DFT results

compound & symmetry & case & functional & mean nearest-neighbour distance [Å] & film thickness measured between the outermost atomic centers [Å] & shortest interatomic distance [Å] \\
\hline
galena (lead sulphide) & Fm$\bar{3}$m, cubic & (110) surface, film thickness 4.2 Å & DFT-PBEsol & 2.699 & 2.019 & 2.699 \\
(110) β-cobalt metal surface & - & film thickness 8.6 Å & DFT-PBEsol & 2.361 & 7.133 & 2.332 \\
(11$\bar{2}$0) YAlN$_{2}$ surface & R$\bar{3}$m, rhombohedral & film thickness 8.0 Å & DFT-PBEsol & 2.059 & 6.704 & 1.962 \\
Ni2GeSi & Pmc21 & (010) surface, 17.0 Å film & DFT-PBEsol & 2.283 & 15.54 & 2.210 \\